| crystal | symmetry | system | method | dopant donor level below the conduction-band bottom, by HSE06 [eV] | defect's acceptor level by HSE06, above the valence-band top [eV] | defect's deepest level by HSE06, from the nearer band edge [eV] |
|---|---|---|---|---|---|---|
| orthorhombic cesium molybdate | - | Tc_Mo | the study of a defect in HSE06 (with r2SCAN+rVV10's lattice and size correction) | 2.95 | 5.40 | 2.95 |
| scheelite zirconium germanate | - | Sb_Ge | the study of a defect in HSE06 (with r2SCAN's lattice and size correction) | 1.65 | 4.13 | 1.65 |
| TlYW2O8 | C2/c | F_O | the study of a defect in HSE06 (with r2SCAN+rVV10's lattice and size correction) | 1.19 | 3.71 | 1.19 |
| NaLi5O3 | P4/nmm | Mg on Li's site | the study of a defect in HSE06 (on r2SCAN's structures) | 0.36 | 5.86 | 0.36 |